DFT results

Formula  Symmetry  Method  Volume [Å³/atom]
FePb2C6P6  P-3, #147  rVV10  23.1